Relaxed structures from a DFT study of Zn on Al's site at the intrinsic stacking fault on (111) in AlN (F-43m)

They can include metastable forms, forms that only their symmetry keeps from distorting, and reference structures, such as a clean host or a free molecule. Many lattices were held, and may come from another functional. Learned potentials proposed many of the starting structures, and made any amorphous part.

A periodic cell with the fault and a point defect at one site (131 Al, 132 N and 1 Zn atoms, charge -1), relaxed in r2SCAN:
264
Lattice="9.2651 -5.3492 0 0 10.6984 0 0 0 27.6933" pbc="T T T"
Al 4.633 -2.675 0.014
Al 7.722 -2.675 0.014
Al 0.001 -0.001 0.013
Al 3.089 -0.001 0.014
Al 6.178 -0.001 0.014
Al 1.545 2.674 0.014
Al 4.633 2.674 0.014
Al 7.722 2.674 0.014
Al 0.001 5.348 0.014
Al 3.089 5.349 0.014
Al 6.177 5.348 0.014
Al 1.545 8.023 0.014
N 4.633 -2.675 1.907
N 7.722 -2.675 1.907
N 0.001 0 1.907
N 3.089 0 1.907
N 6.177 0 1.907
N 1.545 2.674 1.907
N 4.633 2.674 1.907
N 7.722 2.674 1.907
N 0.001 5.349 1.907
N 3.089 5.348 1.907
N 6.178 5.349 1.907
N 1.545 8.023 1.907
Al 6.178 -3.567 2.536
Al 1.545 -0.892 2.536
Al 4.633 -0.892 2.536
Al 7.721 -0.892 2.536
Al 0.001 1.783 2.536
Al 3.089 1.782 2.536
Al 6.178 1.783 2.536
Al 1.545 4.457 2.536
Al 4.634 4.457 2.536
Al 7.722 4.457 2.536
Al 0.001 7.132 2.536
Al 3.089 7.131 2.536
N 6.178 -3.566 4.427
N 1.545 -0.892 4.426
N 4.633 -0.892 4.426
N 7.721 -0.891 4.427
N 0.001 1.783 4.426
N 3.089 1.783 4.426
N 6.177 1.783 4.426
N 1.545 4.457 4.426
N 4.634 4.457 4.426
N 7.722 4.458 4.427
N 0.001 7.132 4.427
N 3.089 7.132 4.427
Al 7.722 -4.458 5.059
Al 3.089 -1.784 5.059
Al 6.177 -1.783 5.059
Al 1.545 0.891 5.059
Al 4.633 0.891 5.059
Al 7.722 0.892 5.059
Al 0.001 3.566 5.059
Al 3.089 3.566 5.059
Al 6.178 3.566 5.059
Al 1.545 6.24 5.059
Al 4.634 6.24 5.059
Al 0.001 8.915 5.059
N 7.722 -4.457 6.946
N 3.089 -1.784 6.946
N 6.177 -1.783 6.946
N 1.545 0.891 6.945
N 4.633 0.891 6.945
N 7.721 0.892 6.946
N 0 3.566 6.946
N 3.089 3.566 6.945
N 6.178 3.566 6.946
N 1.545 6.24 6.946
N 4.634 6.24 6.946
N 0.002 8.915 6.946
Al 7.721 -2.674 7.582
Al 0.001 0 7.582
Al 3.089 0 7.581
Al 6.177 0 7.582
Al 1.545 2.674 7.581
Al 4.633 2.674 7.581
Al 7.723 2.675 7.582
Al 0 5.349 7.582
Al 3.089 5.348 7.582
Al 6.179 5.349 7.582
Al 1.546 8.022 7.582
Al 4.633 8.022 7.582
N 7.719 -2.673 9.467
N 0.001 0 9.466
N 3.089 0 9.464
N 6.177 0 9.467
N 9.263 0.001 9.467
N 1.545 2.674 9.464
N 4.633 2.674 9.464
N 7.724 2.676 9.467
N 3.089 5.348 9.467
N 6.18 5.35 9.467
N 1.546 8.021 9.467
N 4.632 8.021 9.467
Al 6.177 -3.566 10.108
Al 1.546 -0.893 10.104
Al 4.632 -0.893 10.104
Al 7.72 -0.891 10.11
Al 0 1.785 10.104
Al 3.089 1.783 10.109
Al 6.178 1.785 10.104
Al 1.543 4.457 10.104
Al 4.635 4.457 10.104
Al 7.724 4.459 10.109
Al 0.001 7.132 10.108
Al 3.089 7.13 10.11
N 6.177 -3.566 11.993
N 9.26 -3.561 11.981
N 4.631 -0.899 11.981
N 7.718 -0.89 11.996
N 3.089 1.783 11.988
N 6.183 1.788 11.981
N 1.538 4.46 11.981
N 4.64 4.46 11.981
N 7.725 4.459 11.996
N 0.001 7.132 11.993
N 3.089 7.128 11.996
N 1.546 9.799 11.981
Al 7.724 -4.455 12.633
Al 3.089 -1.782 12.629
Al 6.173 -1.782 12.632
Al 1.541 0.889 12.634
Al 4.637 0.889 12.634
Al 7.719 0.894 12.633
Al 0.002 3.565 12.628
Al 3.089 3.57 12.634
Al 6.176 3.565 12.629
Al 1.544 6.237 12.633
Al 4.635 6.237 12.633
Al 0.005 8.916 12.632
N 3.089 -1.784 14.511
N 6.186 -1.797 14.513
N 1.445 0.833 14.468
N 4.733 0.833 14.469
N 7.737 0.89 14.513
N 0 3.566 14.51
N 6.178 3.566 14.511
N 9.257 3.552 14.513
N 3.089 3.681 14.469
N 7.706 6.239 14.513
N 1.538 6.254 14.513
N 4.64 6.254 14.513
Al 6.177 -3.566 15.13
Al 1.538 -0.885 15.122
Al 4.64 -0.885 15.123
Al 7.722 -0.892 15.124
Al 0.004 1.774 15.122
Zn 3.089 1.783 15.147
Al 6.174 1.773 15.123
Al 1.554 4.459 15.123
Al 4.624 4.459 15.123
Al 7.721 4.457 15.124
Al 0.001 7.132 15.13
Al 3.089 7.133 15.124
N 6.177 -3.567 17.02
N 9.262 -3.569 17.018
N 4.636 -0.894 17.018
N 7.723 -0.893 17.015
N 6.181 1.781 17.018
N 1.544 4.461 17.018
N 4.633 4.461 17.018
N 7.72 4.456 17.015
N 0.001 7.132 17.02
N 3.089 7.134 17.015
N 1.541 9.804 17.018
N 3.089 1.783 17.151
Al 7.722 -4.459 17.624
Al 3.089 -1.778 17.62
Al 6.178 -1.782 17.624
Al 1.55 0.894 17.634
Al 4.628 0.894 17.634
Al 7.721 0.89 17.624
Al 0.006 3.563 17.62
Al 3.089 3.56 17.634
Al 6.172 3.563 17.62
Al 1.546 6.24 17.624
Al 4.632 6.24 17.624
Al 0 8.916 17.624
N 3.089 -1.782 19.526
N 6.181 -1.785 19.528
N 1.533 0.884 19.547
N 4.645 0.884 19.547
N 7.725 0.888 19.528
N 0.002 3.564 19.526
N 3.089 3.579 19.547
N 6.175 3.564 19.526
N 9.262 3.564 19.528
N 1.546 6.244 19.528
N 4.632 6.244 19.528
N 7.718 6.237 19.528
Al 4.634 -2.672 20.142
Al 7.724 -2.677 20.142
Al 3.089 0.003 20.145
Al 1.548 2.672 20.145
Al 4.63 2.672 20.145
Al 7.719 2.672 20.142
Al 0.004 5.347 20.142
Al 6.174 5.347 20.142
Al 1.544 8.027 20.142
Al 6.182 -0.004 20.151
Al 9.261 5.346 20.151
Al 3.089 5.354 20.151
N 4.634 -2.674 22.046
N 7.723 -2.677 22.046
N 7.72 2.672 22.046
N 0.002 5.348 22.046
N 6.176 5.348 22.046
N 1.544 8.025 22.046
N 3.089 -0.001 22.05
N 6.182 -0.003 22.053
N 1.544 2.674 22.051
N 4.634 2.674 22.051
N 9.261 5.346 22.052
N 3.089 5.354 22.053
Al 6.177 -3.567 22.663
Al 1.544 -0.891 22.666
Al 4.634 -0.891 22.666
Al 7.725 -0.894 22.667
Al 0.001 1.781 22.666
Al 3.089 1.782 22.666
Al 6.177 1.781 22.666
Al 1.546 4.457 22.666
Al 4.632 4.457 22.666
Al 7.718 4.455 22.667
Al 0 7.131 22.663
Al 3.089 7.135 22.667
N 6.177 -3.567 24.564
N 1.544 -0.892 24.566
N 4.634 -0.892 24.566
N 7.723 -0.893 24.566
N 0 1.782 24.566
N 3.089 1.782 24.567
N 6.178 1.782 24.566
N 1.545 4.457 24.566
N 4.633 4.457 24.566
N 7.72 4.456 24.566
N 0.001 7.131 24.564
N 3.089 7.133 24.566
Al 3.089 -1.783 25.187
Al 6.178 -1.784 25.186
Al 1.545 0.891 25.187
Al 4.633 0.891 25.187
Al 7.722 0.89 25.186
Al 0.002 3.565 25.187
Al 3.089 3.565 25.187
Al 6.176 3.565 25.187
Al 1.545 6.24 25.186
Al 4.633 6.24 25.186
Al 7.721 6.239 25.186
Al 0 8.914 25.186
N 7.721 -4.458 27.082
N 3.089 -1.784 27.083
N 6.178 -1.784 27.082
N 1.545 0.891 27.083
N 4.633 0.891 27.083
N 7.722 0.891 27.082
N 0.001 3.565 27.083
N 3.089 3.565 27.083
N 6.177 3.565 27.083
N 1.545 6.24 27.082
N 4.633 6.24 27.082
N 0.001 8.915 27.082

A periodic cell with the fault and a point defect at one site (131 Al, 132 N and 1 Zn atoms, charge -1), relaxed in r2SCAN:
264
Lattice="9.2651 -5.3492 0 0 10.6984 0 0 0 27.6933" pbc="T T T"
Al 4.633 -2.674 0.015
Al 7.722 -2.674 0.015
Al 0.001 0 0.014
Al 3.089 0 0.014
Al 6.178 0 0.015
Al 1.545 2.674 0.014
Al 4.634 2.675 0.015
Al 7.722 2.675 0.015
Al 0.001 5.349 0.015
Al 3.089 5.349 0.015
Al 6.178 5.35 0.015
Al 1.545 8.024 0.015
N 4.633 -2.675 1.906
N 7.721 -2.674 1.906
N 0.001 0 1.905
N 3.089 0 1.905
N 6.177 0 1.906
N 1.545 2.674 1.905
N 4.634 2.675 1.906
N 7.722 2.675 1.906
N 0 5.349 1.906
N 3.089 5.349 1.906
N 6.177 5.349 1.906
N 1.545 8.024 1.906
Al 6.177 -3.566 2.539
Al 1.545 -0.891 2.538
Al 4.633 -0.891 2.538
Al 7.721 -0.891 2.54
Al 0.001 1.783 2.538
Al 3.089 1.783 2.538
Al 6.178 1.783 2.54
Al 1.545 4.457 2.538
Al 4.633 4.458 2.54
Al 7.722 4.458 2.538
Al 0.001 7.132 2.54
Al 3.089 7.132 2.54
N 6.177 -3.566 4.428
N 1.545 -0.892 4.426
N 4.632 -0.891 4.425
N 7.721 -0.891 4.428
N 0 1.783 4.426
N 3.089 1.783 4.426
N 6.178 1.784 4.428
N 1.545 4.457 4.425
N 4.634 4.458 4.428
N 7.722 4.458 4.425
N 0 7.132 4.428
N 3.089 7.131 4.428
Al 7.722 -4.458 5.063
Al 3.089 -1.783 5.063
Al 6.175 -1.782 5.063
Al 1.545 0.892 5.062
Al 4.633 0.892 5.063
Al 7.721 0.892 5.066
Al 0 3.566 5.063
Al 3.089 3.566 5.063
Al 6.179 3.567 5.063
Al 1.545 6.238 5.063
Al 4.633 6.241 5.066
Al 0.001 8.916 5.063
N 7.721 -4.457 6.947
N 3.088 -1.783 6.947
N 6.172 -1.78 6.947
N 1.544 0.891 6.946
N 4.633 0.892 6.947
N 0 3.566 6.947
N 3.089 3.566 6.947
N 6.182 3.569 6.947
N 1.544 6.235 6.947
N 0.001 8.915 6.947
N 7.721 0.892 6.953
N 4.633 6.241 6.953
Al 4.631 -2.673 7.591
Al 7.717 -2.672 7.582
Al 0.001 0 7.588
Al 3.088 0 7.588
Al 6.175 0.001 7.59
Al 1.544 2.673 7.588
Al 4.637 2.677 7.582
Al 7.723 2.676 7.591
Al 0 5.347 7.591
Al 3.089 5.346 7.591
Al 6.18 5.35 7.59
Al 1.544 8.019 7.583
N 4.628 -2.673 9.477
N 7.709 -2.668 9.458
N 0.001 0 9.468
N 3.088 0 9.468
N 6.173 0.003 9.477
N 1.544 2.674 9.468
N 4.644 2.681 9.458
N 7.725 2.676 9.477
N -0.001 5.344 9.477
N 3.089 5.344 9.477
N 6.181 5.352 9.477
N 1.544 8.01 9.458
Al 6.177 -3.562 10.114
Al 9.259 -3.562 10.113
Al 4.625 -0.887 10.116
Al 7.717 -0.894 10.114
Al 3.095 1.787 10.113
Al 6.177 1.787 10.114
Al 1.544 4.449 10.116
Al 4.637 4.455 10.114
Al 7.729 4.462 10.116
Al 0.004 7.13 10.114
Al 3.085 7.13 10.114
Al 1.544 9.799 10.113
N 9.162 -3.507 11.956
N 4.632 -0.892 12.005
N 7.709 -0.879 12.003
N 3.191 1.842 11.956
N 6.194 1.787 12.003
N 9.26 1.766 12.003
N 1.544 4.457 12.005
N 4.644 4.47 12.003
N 7.721 4.458 12.005
N 3.093 7.116 12.003
N 6.16 7.136 12.003
N 1.544 9.688 11.956
Al 7.722 -4.447 12.622
Al 6.174 -1.782 12.627
Al 9.257 -1.79 12.622
Zn 1.544 0.891 12.617
Al 4.631 0.902 12.622
Al 7.721 0.891 12.629
Al 3.097 3.559 12.622
Al 6.18 3.568 12.627
Al 1.544 6.237 12.627
Al 4.633 6.241 12.629
Al 0.01 8.911 12.622
Al 3.079 8.911 12.622
N 7.717 -4.456 14.516
N 6.175 -1.782 14.517
N 9.262 -1.781 14.516
N 4.637 0.893 14.516
N 7.721 0.891 14.519
N 3.092 3.569 14.516
N 6.179 3.567 14.517
N 1.544 6.238 14.517
N 4.633 6.24 14.518
N 0 8.91 14.516
N 3.089 8.91 14.516
N 1.544 0.891 14.641
Al 6.178 -3.566 15.123
Al 1.544 -0.885 15.128
Al 4.627 -0.889 15.121
Al 7.721 -0.893 15.123
Al 0.006 1.78 15.128
Al 3.083 1.779 15.128
Al 6.176 1.783 15.124
Al 1.544 4.451 15.121
Al 4.633 4.456 15.123
Al 7.727 4.461 15.121
Al 0.001 7.132 15.123
Al 3.088 7.132 15.124
N 6.174 -3.565 17.016
N 9.252 -3.559 17.029
N 4.632 -0.891 17.016
N 7.719 -0.89 17.016
N 3.102 1.79 17.029
N 6.18 1.784 17.016
N 1.545 4.456 17.016
N 4.635 4.459 17.016
N 7.722 4.458 17.016
N 0 7.129 17.016
N 3.089 7.129 17.016
N 1.545 9.791 17.029
Al 7.719 -4.456 17.624
Al 6.176 -1.783 17.621
Al 9.263 -1.782 17.624
Al 1.545 0.891 17.599
Al 4.635 0.893 17.624
Al 7.721 0.891 17.622
Al 3.091 3.567 17.624
Al 6.178 3.567 17.621
Al 1.544 6.239 17.621
Al 4.633 6.241 17.622
Al 0.001 8.913 17.624
Al 3.088 8.913 17.624
N 3.091 -1.785 19.527
N 6.178 -1.784 19.524
N 1.545 0.891 19.516
N 4.636 0.89 19.527
N 7.722 0.891 19.525
N 0 3.569 19.527
N 3.089 3.569 19.527
N 6.177 3.566 19.524
N 9.263 3.564 19.527
N 1.545 6.241 19.524
N 4.633 6.241 19.525
N 7.719 6.239 19.527
Al 4.634 -2.675 20.143
Al 7.722 -2.675 20.142
Al 0.002 0.001 20.138
Al 3.087 0.001 20.138
Al 6.178 -0.001 20.143
Al 1.545 2.672 20.138
Al 4.633 2.674 20.142
Al 7.721 2.674 20.143
Al 0.001 5.35 20.143
Al 3.089 5.35 20.143
Al 6.177 5.348 20.143
Al 1.545 8.024 20.142
N 4.634 -2.675 22.043
N 7.722 -2.675 22.042
N 0.001 0 22.04
N 3.089 0 22.04
N 6.178 0 22.043
N 1.545 2.674 22.04
N 4.634 2.675 22.042
N 7.721 2.674 22.043
N 0.001 5.35 22.043
N 3.089 5.35 22.043
N 6.177 5.349 22.043
N 1.545 8.024 22.042
Al 6.178 -3.566 22.664
Al 1.545 -0.891 22.662
Al 4.633 -0.891 22.663
Al 7.722 -0.892 22.664
Al 0.001 1.783 22.662
Al 3.089 1.783 22.662
Al 6.177 1.783 22.664
Al 1.545 4.457 22.663
Al 4.633 4.457 22.664
Al 7.722 4.458 22.663
Al 0.001 7.132 22.664
Al 3.089 7.133 22.664
N 6.178 -3.566 24.561
N 1.545 -0.891 24.56
N 4.633 -0.891 24.561
N 7.722 -0.892 24.561
N 0.001 1.783 24.56
N 3.09 1.783 24.56
N 6.178 1.783 24.561
N 1.545 4.457 24.561
N 4.634 4.458 24.561
N 7.722 4.458 24.561
N 0.001 7.132 24.561
N 3.089 7.132 24.561
Al 7.722 -4.457 25.186
Al 3.089 -1.783 25.186
Al 6.178 -1.783 25.186
Al 1.545 0.892 25.185
Al 4.633 0.892 25.186
Al 7.722 0.892 25.186
Al 0.001 3.566 25.186
Al 3.089 3.566 25.186
Al 6.178 3.566 25.186
Al 1.545 6.24 25.186
Al 4.634 6.241 25.186
Al 0.001 8.915 25.186
N 7.722 -4.457 27.08
N 3.089 -1.783 27.08
N 6.178 -1.783 27.08
N 1.545 0.892 27.079
N 4.634 0.892 27.08
N 7.722 0.892 27.08
N 0.001 3.566 27.08
N 3.09 3.566 27.08
N 6.178 3.566 27.08
N 1.545 6.241 27.08
N 4.634 6.241 27.08
N 0.001 8.915 27.08

A periodic cell with the fault and a point defect at one site (131 Al, 132 N and 1 Zn atoms, charge -1), relaxed in r2SCAN:
264
Lattice="9.2651 -5.3492 0 0 10.6984 0 0 0 27.6933" pbc="T T T"
Al 4.634 -2.675 0.013
Al 7.723 -2.676 0.014
Al 0.001 -0.001 0.014
Al 3.089 -0.001 0.014
Al 6.178 -0.001 0.013
Al 1.545 2.674 0.014
Al 4.632 2.673 0.014
Al 7.721 2.674 0.013
Al 0.001 5.349 0.013
Al 3.089 5.349 0.013
Al 6.177 5.348 0.013
Al 1.545 8.025 0.014
N 4.634 -2.675 1.909
N 7.722 -2.675 1.91
N 0.001 -0.001 1.91
N 3.089 -0.001 1.91
N 6.178 -0.001 1.909
N 1.545 2.674 1.91
N 4.633 2.674 1.91
N 7.721 2.674 1.909
N 0.001 5.349 1.909
N 3.089 5.349 1.909
N 6.177 5.348 1.909
N 1.545 8.024 1.91
Al 6.178 -3.567 2.534
Al 1.545 -0.892 2.535
Al 4.634 -0.892 2.534
Al 7.722 -0.892 2.534
Al 0.001 1.782 2.535
Al 3.089 1.782 2.535
Al 6.177 1.782 2.534
Al 1.545 4.457 2.534
Al 4.633 4.457 2.534
Al 7.721 4.457 2.534
Al 0.001 7.132 2.534
Al 3.089 7.132 2.534
N 6.177 -3.567 4.428
N 1.545 -0.892 4.428
N 4.633 -0.893 4.428
N 7.722 -0.892 4.428
N 0.001 1.782 4.428
N 3.089 1.782 4.428
N 6.177 1.782 4.428
N 1.545 4.457 4.428
N 4.633 4.457 4.428
N 7.721 4.457 4.428
N 0.001 7.131 4.428
N 3.089 7.131 4.428
Al 7.722 -4.459 5.056
Al 3.089 -1.784 5.056
Al 6.178 -1.784 5.056
Al 1.545 0.891 5.057
Al 4.633 0.891 5.056
Al 7.721 0.891 5.056
Al 0.001 3.565 5.056
Al 3.089 3.565 5.056
Al 6.177 3.565 5.056
Al 1.545 6.24 5.057
Al 4.633 6.24 5.056
Al 0.001 8.915 5.056
N 7.721 -4.459 6.946
N 3.089 -1.784 6.946
N 6.177 -1.784 6.946
N 1.545 0.891 6.946
N 4.633 0.891 6.946
N 7.721 0.891 6.946
N 0 3.565 6.946
N 3.089 3.565 6.946
N 6.177 3.565 6.946
N 1.545 6.24 6.946
N 4.633 6.24 6.946
N 0 8.914 6.946
Al 4.633 -2.676 7.578
Al 7.721 -2.676 7.578
Al 0 -0.001 7.578
Al 3.089 -0.001 7.578
Al 6.177 -0.001 7.578
Al 1.545 2.673 7.578
Al 4.633 2.674 7.578
Al 7.721 2.673 7.578
Al 0 5.348 7.578
Al 3.089 5.348 7.578
Al 6.177 5.348 7.578
Al 1.545 8.023 7.578
N 7.721 -2.676 9.465
N 3.089 -0.001 9.465
N 6.177 -0.001 9.465
N 1.544 2.674 9.465
N 4.633 2.674 9.465
N 7.721 2.673 9.465
N 0 5.348 9.465
N 3.089 5.348 9.465
N 6.177 5.349 9.465
N 1.544 8.022 9.465
N 4.632 8.022 9.465
N 0 10.697 9.465
Al 6.177 -3.567 10.101
Al 1.544 -0.892 10.101
Al 4.633 -0.893 10.1
Al 7.721 -0.892 10.101
Al 0 1.782 10.101
Al 3.088 1.782 10.101
Al 6.177 1.782 10.102
Al 1.544 4.457 10.1
Al 4.633 4.457 10.101
Al 7.721 4.456 10.1
Al 0 7.131 10.101
Al 3.089 7.131 10.101
N 6.176 -3.567 11.986
N 4.634 -0.894 11.983
N 7.72 -0.892 11.986
N 0 1.782 11.985
N 3.089 1.782 11.985
N 6.178 1.783 11.986
N 1.544 4.458 11.983
N 4.634 4.457 11.986
N 7.719 4.456 11.983
N 0 7.13 11.986
N 3.088 7.13 11.986
N 1.544 9.806 11.985
Al 3.09 -1.784 12.623
Al 6.177 -1.784 12.627
Al 1.544 0.89 12.63
Al 4.633 0.889 12.623
Al 7.721 0.89 12.627
Al 0.001 3.566 12.623
Al 3.088 3.566 12.623
Al 6.176 3.565 12.627
Al 9.264 3.565 12.623
Al 1.544 6.24 12.627
Al 4.633 6.24 12.627
Al 7.72 6.238 12.623
N 3.095 -1.786 14.492
N 6.179 -1.786 14.505
N 1.544 0.891 14.501
N 4.638 0.886 14.492
N 7.721 0.891 14.502
N 0.001 3.572 14.492
N 3.087 3.572 14.492
N 6.174 3.564 14.505
N 9.258 3.563 14.492
N 1.544 6.243 14.505
N 4.633 6.24 14.502
N 7.715 6.235 14.492
Al 9.261 -3.565 15.138
Al 4.631 -0.892 15.13
Al 7.724 -0.893 15.134
Al 3.092 1.784 15.138
Al 6.174 1.779 15.134
Al 9.264 1.785 15.134
Al 1.544 4.455 15.13
Al 4.629 4.456 15.133
Al 7.722 4.457 15.13
Al 3.089 7.135 15.134
Al 6.179 7.129 15.134
Al 1.544 9.802 15.138
N 9.167 -3.51 16.975
N 4.635 -0.894 17.011
N 7.713 -0.879 17.014
N 3.186 1.839 16.975
N 6.192 1.782 17.014
N 9.258 1.77 17.014
N 1.544 4.46 17.011
N 4.64 4.47 17.014
N 7.718 4.455 17.011
N 3.096 7.119 17.014
N 6.162 7.131 17.014
N 1.544 9.693 16.975
Al 7.724 -4.452 17.625
Al 6.178 -1.785 17.625
Al 9.261 -1.789 17.625
Al 4.63 0.897 17.625
Al 7.721 0.891 17.631
Al 3.092 3.56 17.625
Al 6.176 3.565 17.625
Al 1.544 6.241 17.625
Al 4.633 6.24 17.631
Al 0.007 8.914 17.625
Al 3.081 8.914 17.625
Zn 1.544 0.891 17.665
N 3.095 -1.784 19.531
N 6.182 -1.786 19.526
N 4.637 0.886 19.53
N 7.721 0.891 19.531
N 0.003 3.571 19.531
N 3.087 3.571 19.531
N 6.173 3.563 19.526
N 9.259 3.565 19.531
N 1.545 6.245 19.526
N 4.633 6.24 19.531
N 7.718 6.235 19.531
N 1.545 0.891 19.677
Al 4.635 -2.674 20.146
Al 7.729 -2.679 20.142
Al 6.177 -0.003 20.146
Al 4.626 2.67 20.142
Al 7.719 2.675 20.146
Al 0.003 5.35 20.146
Al 3.087 5.35 20.146
Al 6.177 5.346 20.146
Al 1.545 8.032 20.142
Al 0.005 0.002 20.161
Al 3.085 0.002 20.161
Al 1.545 2.67 20.162
N 4.638 -2.676 22.05
N 7.724 -2.677 22.048
N 6.181 -0.004 22.05
N 4.63 2.672 22.048
N 7.717 2.673 22.05
N 6.174 5.345 22.05
N 0.002 5.353 22.05
N 3.088 5.353 22.05
N 1.545 8.026 22.048
N 3.102 -0.008 22.074
N 1.545 2.689 22.074
N 9.253 5.341 22.074
Al 6.181 -3.569 22.664
Al 1.545 -0.888 22.67
Al 4.639 -0.896 22.675
Al 7.726 -0.894 22.665
Al 0.004 1.781 22.67
Al 3.086 1.781 22.67
Al 6.174 1.78 22.665
Al 1.545 4.464 22.675
Al 4.629 4.456 22.664
Al 7.716 4.454 22.675
Al 0 7.136 22.665
Al 3.09 7.136 22.665
N 6.179 -3.568 24.567
N 1.545 -0.893 24.574
N 4.639 -0.895 24.576
N 7.724 -0.893 24.567
N 0 1.783 24.574
N 3.09 1.783 24.574
N 6.176 1.781 24.567
N 1.545 4.463 24.576
N 4.631 4.457 24.567
N 7.717 4.454 24.576
N 0 7.134 24.567
N 3.09 7.134 24.567
Al 3.09 -1.782 25.188
Al 6.181 -1.786 25.188
Al 1.545 0.891 25.189
Al 4.633 0.889 25.188
Al 7.722 0.891 25.185
Al 0.002 3.566 25.188
Al 3.088 3.566 25.188
Al 6.174 3.563 25.188
Al 1.545 6.245 25.188
Al 4.633 6.24 25.185
Al 7.722 6.239 25.188
Al 0 8.916 25.188
N 7.721 -4.459 27.087
N 3.09 -1.784 27.087
N 6.18 -1.785 27.087
N 1.545 0.891 27.088
N 4.634 0.89 27.087
N 7.722 0.891 27.084
N 0.001 3.566 27.087
N 3.089 3.566 27.087
N 6.176 3.564 27.087
N 1.545 6.242 27.087
N 4.633 6.24 27.084
N 0 8.915 27.087
